[SiO2(C6H5O3)(OH)]2- in aqueous media, tetrahedral, singlet, ligand bound by 1 phenolic O; ligand, in any protonation state: maltolate | B3LYP-D4/C-PCM with no outer waters | d(Si–O_phenolic) 1.750 Å | Si–O distance (terminal oxo) 1.589 Å | Si–O(hydroxide) bond distance 1.706 Å